Within PET-OMat-S (machine-learned potential), HfTiO4 (P21) (+1% uniaxial strain along [001]) is found to have an average volume per atom of 10.9 Å^3/atom. Within r2SCAN+rVV10, VCrS4 (P-6m2) is found to have a calculated band gap of 0.00 eV.